orthorhombic Sb2Se3, point defect Pb_Sb, Wyckoff 4c, CN = 6 (Se), d_avg = 2.95 Å; r²SCAN+rVV10; distance from the Pb atom to its nearest neighbour, Se (charge +1): 2.93 Å; displacement of the Pb atom from the lattice site (charge +1): 0.58 Å